Simulation summary

Fe on Al's site in α-Al2O3 in R-3c (charge -1, spin 2, about C1 symmetry, nucleus: Al with 6 O at 1.82 to 1.99 Å, 3.16 Å from the atom with the most spin) was studied in DD-PBE0 on HSE06 geometries, where its ²⁷Al C<sub>Q</sub> equals -3.37 MHz and its spin density integrated over the atom's Voronoi cell equals 0.002 electrons.